First-principles data

formula & symmetry & case & method & remark & result \\
\hline
gas-phase dissociative electron attachment e⁻ + IrMeCl2 → IrCl2⁻ + CH3 & - & - & r²SCAN-D4//ωB97X-D3(BJ) & not checked against measurements & thermochemical threshold Eth(0 K) -0.52 eV \\
single gas-phase pair of neutral Sc and Kr atoms & - & lowest electronic state found & scalar-relativistic r²SCAN & - & gap from the lowest to the next electron configuration found with the atoms 3.25 Å apart 0.08 eV; gap from the lowest to the next electron configuration found with the atoms 3.5 Å apart 0.06 eV \\
wurtzite OZn & No. 186 & (N_O + Cu_Zn) complex, charge +2, spin 1, about Cs symmetry, nucleus: N with 1 O at 1.36 Å, 1 Cu at 1.87 Å and 1 Zn at 2.13 Å, part of the defect and with the most spin & DD-PBE0 on HSE06 geometries & - & isotropic hyperfine parameter A_iso of ¹⁴N 31.8 MHz; dipolar hyperfine coupling T of ¹⁴N (A∥ = A_iso + 2T) 16.0 MHz; e²Qq/h (¹⁴N) 4.02 MHz; atomic spin population (Voronoi partitioning) 0.997 electrons \\
gas-phase reaction Al(N(CH3)2)2(iPr-amd) → Al(CH3CH(CH3)NC(CH3)NCHCH3)(N(CH3)2)2 + CH3 & - & iPr-amd: N,N'-diisopropylacetamidinate & r²SCAN-D4//PBE0-D3(BJ) & not checked against measurements & molar reaction enthalpy at 298 K 281.6 kJ/mol \\
F interstitial in amorphous Ga-Zn-O (Ga:Zn = 1:5) & - & mean over 5 sites with 3 Zn around the defect's anion, Fermi level at the conduction band minimum, against ½F2 & HSE06 hybrid DFT & a learned potential made the glass; not checked against measurements & E_form, charge state -1 -3.49 eV \\
H2PO4⁻-induced rupture of the Si–O linkage of Si(OH)3-OH in aqueous medium & - & 3 further explicit waters, etchant at 1 mol/L, an alternative to the lowest path found, associative path & ωB97M-V/C-PCM//B3LYP-D4 & this method missed its lab check & Gibbs free energy barrier at 25 °C (largest rise from the reactants or any preceding minimum) 55.4 kJ/mol \\
gas-phase reaction AuMe(NMe3) → AuMe + NMe3 & - & - & a collision-limit estimate on PBE0-D3(BJ) & not checked against measurements & upper bound on log10(k∞/s⁻¹) at 200 °C 3.5; upper bound on log10(k∞/s⁻¹) at 300 °C 6.0; upper bound on log10(k∞/s⁻¹) at 400 °C 7.7 \\
clean Ru(0001) & - & reaction Ru(EtCp)(dmpd) → C14H19Ru* + H* (by C-H scission; Ru(EtCp)(dmpd) = (2,4-dimethylpentadienyl)(ethylcyclopentadienyl)ruthenium) at a full inhibitor layer of 3-hexyne (bound by hexyne → C6H9* + ½ H2; 3.2 per nm²), 1.57 nm² cell, gas at 10 Pa & transition-state theory on rev-vdW-DF2//r²SCAN+rVV10 & not checked against measurements; with estimated vibrations & Arrhenius activation energy for reaction from the adsorbed state (250 °C) 2.17 eV; log k (base 10, k in s⁻¹) for the surface reaction from the adsorbed state at 250 °C -6.9; log10 of the reaction probability at 250 °C -21.0 \\
reaction IrCl(CO)(a) → Ir(CO)(a) + Cl(a) on IrSi(011), Si termination, b < a < c axis convention & - & - & harmonic transition-state theory on rev-vdW-DF2 & this method missed its lab check on barriers & log10 of the forward rate constant in s⁻¹ at 200 °C 8.1; log10 of the forward rate constant in s⁻¹ at 300 °C 8.9; log10 of the forward rate constant in s⁻¹ at 400 °C 9.4; 300 °C reverse rate constant per site at unit coverages, log10(k/s⁻¹) 6.0 \\
bare Ag(111) & - & etch step HBr(g) → Br (on 3 Ag) + H (on 3 Ag) (HBr breaking its H-Br bond), 1.15 nm² cell & RPBE//r²SCAN+rVV10 & not checked against measurements & activation energy Ea, referenced to the adsorbed state 0.39 eV; relative energy of the transition state, with the separated reactants as zero 0.52 eV; transition-state energy relative to the final state, ETS − EFS 0.84 eV; overall activation energy, taken as the largest climb from any state to a later one 0.52 eV \\
a-InGaZnO4 at a low density of 4.75 g/cm³ & - & O atom (bonded to 2 In and 2 Zn; 2.46 Å from the defect) at an O vacancy holding two H (charge 0; as two H on metals; the missing O was bonded to 1 In and 3 Zn; nearest metals Zn at 1.9 Å, In at 2.0 Å, Zn at 2.1 Å, Zn at 2.9 Å and Zn at 3.1 Å) & r2SCAN meta-GGA & not checked against measurements; a learned potential made the glass; with the core hole its sign may differ & O 1s binding energy shift in the initial-state approximation, relative to the O mean in the pristine film 0.02 eV; initial-state chemical shift of the O 1s XPS binding energy from the same atom's defect-free value 0.23 eV \\
the aqueous equilibrium [MoO2(C6H7O7)(OH)] ⇌ [MoO2(C6H6O7)(OH)]⁻ + H⁺ & - & ligand, in any protonation state: citrate & r²SCAN-D4/SMD//B3LYP-D4 with 12 explicit outer waters & the same calculation in ωB97M-V/SMD missed its lab check; the method's mean absolute error on like measurements is 2.6 log units & ionisation constant pKa at 25 °C 0.6 \\